DFT results

Task: estimate the DFT-HSE06 result for BaGaGe in P6$_{3}$/mmc.
Answer: mean density of states in a window of roughly ±0.4 eV centred on E$_{F}$ 0.371 states/eV per atom

Task: estimate the DFT-HSE06 result for a neutral In self-interstitial (In$_\text{i}$) in BaInTeO$_{6}$ in P312 (27 atoms per supercell, pure elements as reference) (remark: doubtful: it includes the strain energy of another functional's geometry).
Answer: formation energy E$_{f}$ -8.8 eV

Task: estimate the DFT-HSE06 result for Se-site Sn (SnSe) (next to 2 Cu and 2 Ge) in orthorhombic Cu$_{2}$GeSe$_{3}$ (substituted fraction x = 1/15).
Answer: substitution energy 1.2 eV

Q: What does r²SCAN+rVV10 give for Ga-site Pb (PbGa) in Cr$_{2}$GaC MAX phase (substituted fraction x = 1/8) (remark: doubtful: the cells may be in different spin or electronic states, so their differences needn't come from the stated change)?
A: The substitution energy is 0.3 eV.